{"compound": "Mg4Ag2Au4InHg", "space_group": "P2/m", "method": "DFT-HSE06", "ΔE_f [eV atom⁻¹]": -0.4}
{"compound": "In2PtBa", "space_group": "#63", "method": "DFT-PBEsol", "ΔE_f [eV atom⁻¹]": -0.7}
{"compound": "CaAsP2", "space_group": "#2", "method": "RPA@r²SCAN", "ΔE_f [eV atom⁻¹]": -0.6}
{"compound": "tetragonal silicon(IV) sulfide", "space_group": "#122", "method": "RPA@r²SCAN", "ΔE_f [eV atom⁻¹]": -0.9, "observed": "SiS2 (Ibam): formation enthalpy -250.6 kJ/mol (298 K)"}
{"compound": "In2CuSe3Cl", "space_group": "#8", "method": "r²SCAN+D3(BJ)-ATM", "remark": "doubtful: it includes the strain energy of another functional's geometry", "ΔE_f [eV atom⁻¹]": -0.7}
{"compound": "layered perovskite Sr2RuO4", "space_group": "I4/mmm", "method": "DFT-r2SCAN", "ΔE_f [eV atom⁻¹]": -2.3}
{"compound": "Hg2MgS3", "space_group": "#44", "method": "PET-MAD-S 1.6 (machine-learned potential)", "ΔE_f [eV atom⁻¹]": -0.7}
{"compound": "aluminum orthoniobate (AlNbO4)", "space_group": "#109", "method": "DFT-HSE06", "ΔE_f [eV atom⁻¹]": -2.9}
{"compound": "Co2NbB2", "space_group": "#36", "method": "DFT-r2SCAN", "ΔE_f [eV atom⁻¹]": -0.5}
{"compound": "Ti3Ru", "space_group": "P4/mmm", "method": "r²SCAN-L", "remark": "doubtful: it includes the strain energy of another functional's geometry", "ΔE_f [eV atom⁻¹]": -0.4}
{"compound": "InRuSc", "space_group": "#189", "method": "PET-MAD-S 1.6 (machine-learned potential)", "ΔE_f [eV atom⁻¹]": -0.4}
{"compound": "In2GaTeSe2", "space_group": "Cm", "method": "DFT (LDA)", "remark": "doubtful: it includes the strain energy of another functional's geometry", "ΔE_f [eV atom⁻¹]": -0.4}
{"compound": "SnAg3", "space_group": "#139", "method": "DFT (LDA)", "remark": "doubtful: it includes the strain energy of another functional's geometry", "ΔE_f [eV atom⁻¹]": 0.0, "observed": "SnAg3 (ε, Pmmn): formation enthalpy -0.0433 eV/atom (298 K, nominal composition Ag0.744Sn0.256, tin solution calorimetry)"}
{"compound": "Sn4AuSb", "space_group": "#15", "method": "DFT-r2SCAN", "remark": "doubtful: it includes the strain energy of another functional's geometry", "ΔE_f [eV atom⁻¹]": 0.1}
{"compound": "AuMgSb", "space_group": "#216", "method": "DFT (LDA)", "remark": "doubtful: it includes the strain energy of another functional's geometry", "ΔE_f [eV atom⁻¹]": -0.5}
{"compound": "ordered MgBr0.5I1.5", "space_group": "#6", "method": "r²SCAN+rVV10", "ΔE_f [eV atom⁻¹]": -1.6}
{"compound": "Ga6In2AsP3Sb4", "space_group": "#42", "method": "DFT-HSE06", "ΔE_f [eV atom⁻¹]": -0.3}
{"compound": "Ga6Zr10N", "space_group": "#162", "method": "BEEF-vdW", "remark": "doubtful: it includes the strain energy of another functional's geometry", "ΔE_f [eV atom⁻¹]": -0.7}
{"compound": "Pt2Pd8MgInGe2", "space_group": "I4/mmm", "method": "DFT-PBEsol", "ΔE_f [eV atom⁻¹]": -0.5}
{"compound": "Al4Cu2Ir2Ru", "space_group": "#119", "method": "DFT-HSE06", "remark": "doubtful: it includes the strain energy of another functional's geometry", "ΔE_f [eV atom⁻¹]": 0.0}
{"compound": "In3PAs2", "space_group": "Imm2", "method": "DFT-r2SCAN", "ΔE_f [eV atom⁻¹]": -0.4}
{"compound": "SrMgTiPt2", "space_group": "I-4m2", "method": "DFT-r2SCAN", "ΔE_f [eV atom⁻¹]": -0.8}
{"compound": "MgHgI2", "space_group": "R-3m", "method": "optPBE-vdW", "remark": "doubtful: it includes the strain energy of another functional's geometry", "ΔE_f [eV atom⁻¹]": -1.0}
{"compound": "CaScZnGa", "space_group": "F-43m", "method": "r²SCAN+SOC", "remark": "doubtful: it includes the strain energy of another functional's geometry", "ΔE_f [eV atom⁻¹]": -0.4}
{"compound": "VWZr2C4", "space_group": "#160", "method": "DFT-PBEsol", "ΔE_f [eV atom⁻¹]": -0.5}
{"compound": "YHfPt4Ga2", "space_group": "P-6m2", "method": "DFT-PBEsol", "ΔE_f [eV atom⁻¹]": -1.0}
{"compound": "CaSr2", "space_group": "#139", "method": "AM05", "remark": "doubtful: it includes the strain energy of another functional's geometry", "ΔE_f [eV atom⁻¹]": 0.1}
{"compound": "Cs3KAg2SbAs", "space_group": "Pm", "method": "r²SCAN+SOC", "ΔE_f [eV atom⁻¹]": -0.5}
{"compound": "Ga6Al4As3NP6", "space_group": "C2", "method": "DFT-r2SCAN", "ΔE_f [eV atom⁻¹]": -0.6}
{"compound": "Rh6MnTa", "space_group": "#123", "method": "r²SCAN+rVV10", "remark": "doubtful: it includes the strain energy of another functional's geometry", "ΔE_f [eV atom⁻¹]": -0.4}
{"compound": "Sn2Au2CuAg", "space_group": "#71", "method": "DFT-r2SCAN", "ΔE_f [eV atom⁻¹]": 0.0}
{"compound": "Zn3Al2Si3N8", "space_group": "Pm", "method": "DFT-PBEsol", "ΔE_f [eV atom⁻¹]": -0.7}